Calculated properties

## low-cristobalite SiO2(101) (single-silanol coverage: 4.9 nm⁻²), band of the O-H stretch of weakly hydrogen-bonded OH bonded to Si (the higher in wavenumber of 2 such; one mode per cell) at the reacting site after the step Zn-O-H* + HfCl4 → Zn-O-HfCl3* + HCl (earlier: ZnMe2 binds at O-H and loses Me as CH4, then H2O replaces the grafted group's Me with OH, releasing CH4), cell area 1.6 nm²
DFT (PBEsol) results
remark: not checked against measurements; the product may have lower forms; rough, from few k-points
infrared intensity per cell, sum of the two in-plane polarizations: 370 km/mol